Calculated properties

bare germanium (001) wafer surface, 2×1 reconstructed, reaction Ge2H6(g) → Ge2H5* + H* (dissociative adsorption) at the two atoms of one dimer (bare Ge and bare Ge), 2.56 nm² cell | transition-state theory on rev-vdW-DF2//r2SCAN+rVV10 (remark: r2SCAN+rVV10 missed its lab check on barriers) | log10 of the rate in s⁻¹ per unoccupied site for gas-phase reactant at 1 Torr crossing the barrier at 300 °C: 0.1 | log10 of the rate in s⁻¹ per unoccupied site for gas-phase reactant at 1 Torr crossing the barrier at 400 °C: 0.3 | log10 of the rate in s⁻¹ per unoccupied site for gas-phase reactant at 1 Torr crossing the barrier at 500 °C: 0.5 | log10 of the surface reaction rate constant in s⁻¹, starting from the adsorbed state, at 300 °C: 7.1 | log10 of the surface reaction rate constant in s⁻¹, starting from the adsorbed state, at 400 °C: 7.9 | log10 of the surface reaction rate constant in s⁻¹, starting from the adsorbed state, at 500 °C: 8.4
single Ir atom on defective monolayer h-BN (divacancy, free-standing) | rev-vdW-DF2 on r2SCAN+rVV10 geometries (remark: not checked against measurements; leaving the opening costs more) | trans-sheet penetration energy barrier measured from the as-landed position: 0.74 eV